PBE+U run on V3NiO4F4 in Ama2 finished: net spin moment = 0.1 μ_B/atom